Simulation summary

A W substitutional on Hf neighboring a Zr substitutional on Hf in monoclinic HfO₂ (charge +1, spin 1/2, about C1 symmetry, nucleus: Hf with 7 O at 2.03 to 2.24 Å, 3.3 Å from the atom with the most spin) was studied in hybrid DFT (HSE06) (remark: hardly checked against measurements for such a metal; the isotropic part lacks core polarization), where its principal ¹⁷⁷Hf hyperfine value (smallest in size) equals 8.98 MHz, its principal ¹⁷⁷Hf hyperfine value (middle in size) equals 9.37 MHz and its principal ¹⁷⁷Hf hyperfine value (largest in size) equals 10.6 MHz.
Within hybrid DFT (HSE06), Y on Zr's site in HfZrO4 (Pc) (polar orthorhombic phase, Hf and Zr in alternate (001) planes, charge 0, spin 1/2, about C1 symmetry, nucleus: Hf with 7 O at 2.05 to 2.21 Å, 2.16 Å from the atom with the most spin) (remark: a lower, rearranged state exists; the isotropic part lacks core polarization) is found to have a principal ¹⁷⁷Hf hyperfine value (smallest in size) of -19.3 MHz, a principal ¹⁷⁷Hf hyperfine value (middle in size) of -20.7 MHz and a principal ¹⁷⁷Hf hyperfine value (largest in size) of -22.0 MHz.